1. Zn-Al compound Zn4Al, film with its surfaces parallel to the (10-11) planes, slab thickness ca. 10 Å, Miller indices {733} in the underlying cubic lattice, Li substitution at the outermost Zn positions: DFT (r2SCAN) E_vac − EF 3.48 eV